one oxygen atom introduced into the amorphous Zr41Si11N48 structure, single-cell result, rate-determining transition state of the easiest path percolating through the periodic cell, local environment Zr 2.04, Zr 2.06, Si 2.36 Å, without zero-point energy by RPBE on rescaled r²SCAN geometries (remark: not checked against measurements; a most stable site has a host atom moved to another place, and a lower one may have been missed; for H in metallic glasses such barriers are mostly above the measured ones; a learned potential made the glass) → activation energy for diffusion 2.10 eV
a-In–Ga–Zn–O with cation ratio In:Ga:Zn = 3:1:1, O atom (neighbours Zn at 2.07 Å (which has 4 O), In at 2.10 Å (5 O), In at 2.27 Å (4 O), In at 2.29 Å (6 O); 1.7 Å from the defect) at an O vacancy (charge +2; the missing O was bonded to 2 In and 2 Zn; nearest metals In at 2.0 Å, In at 2.2 Å, Zn at 2.6 Å, Zn at 2.9 Å and Zn at 3.1 Å) by LAK on r²SCAN geometries (remark: such values missed their lab check; a learned potential made the glass; includes a lasting rearrangement of the glass) → ¹⁷O quadrupolar coupling constant C_Q 1.40 MHz, EFG tensor asymmetry 0.83
hydroxylated monoclinic HfO2(-111), with 2.3 terminal OH, 2.3 bridging OH and 2.3 H2O per nm², surface O atom (bonded to 3 Hf, and to Mo of the adsorbate; 1.4 Å below the adsorbate-free surface's top heavy atom) beside intact adsorbed MoF6, coverage 0.76 per nm² by PBEsol ΔSCF on r²SCAN+rVV10 geometries (remark: its lab check passed, but had no case like this; a bond of the surface opens) → O 1s BE (vs. E_vac of the adsorbate-free surface, one-point calibration to experiment) 536.02 eV, O 1s relative binding energy (substrate line set to zero) 1.14 eV
Ge(SiH3)F2-SiH3 + HO2⁻ reaction in aqueous solution (Ge–Si bond oxidation, SiGe cluster model), 3 further explicit waters, etchant at 1 mol/L, a third alternative to the lowest path found, multistep oxidation by LC-ωPBE-D3(BJ)/SMD//B3LYP-D4 (remark: this method missed its lab check; rough, as a constrained structure stands in for a saddle; ωB97M-V's barriers for Ge and SiGe are far above those from measured etch rates) → Gibbs energy of activation at 25 °C taken as the largest increase from the reactants or any preceding minimum 78.9 kJ mol⁻¹